Task: estimate the BLYP result for PbCd3SSe3 (Pmm2).
Answer: formation energy -0.7 eV/atom

Q: What does rVV10 give for a neutral vacant nitrogen site (1-fold site) in N2 Pb1 S2 (P212121, orthorhombic) (supercell size: 40 atoms, reference: pure elements)?
A: The E_f is 0.1 eV.

Q: What does r²SCAN+D3(BJ) give for Rh5 Ti1 (Cmmm, orthorhombic)?
A: The electronic DOS in a window of about ±0.2 eV centered on the Fermi energy is 1.005 states/eV per atom.

Q: What does PBEsol give for TiFeH (Pmma)?
A: The Debye temperature derived from elastic moduli is 586.4 K.

Q: What does MS-B86bl give for substitutional antimony on the tin site (site 1 of 2) in Gd1 Ru4 Sn6 (I-42m, tetragonal) (doped with 16.7% antimony)?
A: The spin polarization near the Fermi level is -4.60 %, the cell spin magnetic moment is 7 μB and the highest spin moment of any atom is 6.862 μB.

Q: What does PBEsol give for a (100)-oriented surface of B1 C2 La1 Y1 (I4mm, tetragonal) (9.4 Å thick film) (remark: doubtful: the cell's symmetry or starting geometry may have kept it from a lower structure)?
A: The surface energy per unit area is 1.6 J/m².

Task: estimate the HSE06 result for YAl (Pm-3m).
Answer: calculated bandgap energy 0.0 eV

Q: What does rev-vdW-DF2 give for a (110)-oriented surface of As1 Ba1 Cu1 (I41md, tetragonal) (9.4 Å thick film)?
A: The ionisation energy is 3.5 eV.

Task: estimate the HSE12 result for In1 Pd2 Y2 (P4/mbm, tetragonal).
Answer: electronic DOS in a window of about ±0.4 eV centered on the Fermi energy 0.380 states/eV per atom

Task: estimate the HSE06 result for a (100)-oriented surface of Ge1 La1 Mg2 Sn1 (I4mm, tetragonal) (8.8 Å thick film).
Answer: calculated bandgap energy 0.0 eV

Task: estimate the r²SCAN result for Hg substituting for Zn in Ag2ZnSiO4 (Pc) (1 in 4).
Answer: calculated maximum bandgap in the neighbourhood of the Fermi energy 0.728 eV and calculated energy gap between occupied and unoccupied states 0.728 eV

Q: What does r²SCAN+rVV10+SOC give for La4Pt3Pb (Pmm2)?
A: The electronic DOS in a window of about ±0.4 eV centered on the Fermi energy is 0.633 states/eV per atom.

Task: estimate the r²SCAN result for a (11-20)-oriented surface of In1 S1 Sc2 (R3m, rhombohedral) (5.3 Å thick film).
Answer: electron work function 3.3 eV

Task: estimate the LDA+U result for the (001) surface of FeNb2O6 (C2/m) (17.9 Å film).
Answer: ionisation energy 4.6 eV

Task: estimate the rVV10 result for a 2D sheet of Se6 Sn2 V1 (R-3, rhombohedral) (2L) (remark: not the ground state; doubtful: the cells may differ in a second way, such as a distortion that only some of them made, so their differences needn't come from the stated change).
Answer: energy of cleavage 0.4 J/m²

Task: estimate the GAM result for GaPb15S8Te8 (Cm).
Answer: calculated energy gap between occupied and unoccupied states 0.000 eV